Simulation summary

| compound | symmetry | functional | result |
|---|---|---|---|
| orthorhombic ordered Hf0.5Zr0.125Ti0.375 | Pmm2, #25 | DFT-r2SCAN | resistivity times mean free path along worst axis 21.5 ×10⁻¹⁶ Ω m²; spin polarisation of current -17 % |
| Pt2SbTe2 | P63/mmc | r²SCAN+rVV10 | resistivity times mean free path along worst axis 24.8 ×10⁻¹⁶ Ω m² |